- freestanding (0001)-oriented α-Al2O3 (corundum structure, R-3c) film 8 cation layers thick, Miller indices referred to a 4.8 × 4.8 × 13.0 Å cell, 1 NH3 adsorbed per 20 Å² surface cell on each side: r2SCAN+rVV10 (remark: not checked against measurements) spacing between cation layers 1 and 2 (counted from the surface, mean of both faces) 1.812 Å, spacing between cation layers 2 and 3 (counted from the surface, mean of both faces) 2.232 Å, spacing between cation layers 3 and 4 (counted from the surface, mean of both faces) 2.166 Å, spacing between cation layers 4 and 5 (counted from the surface, mean of both faces) 2.154 Å
- free-standing (011) slab of polar orthorhombic (Pca21) ZrO2 with 7 cation layers, c as the polar axis, unpassivated: r2SCAN+rVV10 (remark: not checked against measurements; it may have no barrier to the lower form; only metastable) spacing between cation layers 1 and 2 (counted from the polarization's positive face) 1.358 Å, spacing between cation layers 2 and 3 (counted from the polarization's positive face) 2.047 Å, spacing between cation layers 3 and 4 (counted from the polarization's positive face) 1.760 Å, spacing between cation layers 4 and 5 (counted from the polarization's positive face) 1.759 Å, spacing between cation layers 5 and 6 (counted from the polarization's positive face) 1.956 Å, spacing between cation layers 6 and 7 (counted from the polarization's positive face) 1.511 Å
- substrate-free film of 10 cation layers cut parallel to (0001) from a wurtzite-type AlN crystal (P63mc), 2×2 cell, with 1 × (N³⁻ added on the positive face and N³⁻ taken off on the negative face) per 33 Å² cell: r2SCAN+rVV10 (remark: not checked against measurements) spacing between cation layers 1 and 2 (counted from the polarization's positive face) 2.478 Å, spacing between cation layers 2 and 3 (counted from the polarization's positive face) 2.483 Å, spacing between cation layers 3 and 4 (counted from the polarization's positive face) 2.482 Å, spacing between cation layers 4 and 5 (counted from the polarization's positive face) 2.482 Å, spacing between cation layers 5 and 6 (counted from the polarization's positive face) 2.483 Å, spacing between cation layers 6 and 7 (counted from the polarization's positive face) 2.482 Å
- isolated slab with 12 metal-atom layers built from bulk P42/nmc Hf0.5Zr0.5O2 in the (112) orientation, 3.6 x 3.6 x 5.2 Å reference cell for hkl, interleaved Hf and Zr planes, uncovered surfaces: r2SCAN+rVV10 (remark: not checked against measurements; it may have no barrier to the lower form; only metastable) spacing between cation layers 1 and 2 (counted from the surface, mean of both faces) 1.498 Å, spacing between cation layers 2 and 3 (counted from the surface, mean of both faces) 2.042 Å, spacing between cation layers 3 and 4 (counted from the surface, mean of both faces) 1.765 Å, spacing between cation layers 4 and 5 (counted from the surface, mean of both faces) 1.830 Å, spacing between cation layers 5 and 6 (counted from the surface, mean of both faces) 1.813 Å, spacing between cation layers 6 and 7 (counted from the surface, mean of both faces) 1.809 Å
- isolated slab with 8 metal-atom layers built from bulk P21/c HfO2 in the (011) orientation, adsorbate density 2 H2O/37 Å² on each face: r2SCAN+rVV10 (remark: not checked against measurements) spacing between cation layers 1 and 2 (counted from the surface, mean of both faces) 1.538 Å, spacing between cation layers 2 and 3 (counted from the surface, mean of both faces) 2.121 Å, spacing between cation layers 3 and 4 (counted from the surface, mean of both faces) 1.546 Å, spacing between cation layers 4 and 5 (counted from the surface, mean of both faces) 2.137 Å
- free-standing TiO2 in the rutile structure (P42/mnm, (101) slab, thickness = 4 cation layers), uncovered surfaces: r2SCAN+rVV10 (remark: not checked against measurements) spacing between cation layers 1 and 2 (counted from the surface, mean of both faces) 2.339 Å, spacing between cation layers 2 and 3 (counted from the surface, mean of both faces) 2.594 Å
- a free-standing (0001) film of 8 cation layers cut from layered hexagonal (P63/mmc) ZnO, indexed on a 3.4 × 3.4 × 4.4 Å cell, bare: r2SCAN+rVV10 (remark: not checked against measurements) spacing between cation layers 1 and 2 (counted from the surface, mean of both faces) 2.174 Å, spacing between cation layers 2 and 3 (counted from the surface, mean of both faces) 2.236 Å, spacing between cation layers 3 and 4 (counted from the surface, mean of both faces) 2.223 Å, spacing between cation layers 4 and 5 (counted from the surface, mean of both faces) 2.227 Å
- a free-standing (10-10) film of 5 cation layers cut from wurtzite (P63mc) GaN, bare: r2SCAN+rVV10 (remark: not checked against measurements) spacing between cation layers 1 and 2 (counted from the surface, mean of both faces) 2.682 Å, spacing between cation layers 2 and 3 (counted from the surface, mean of both faces) 2.742 Å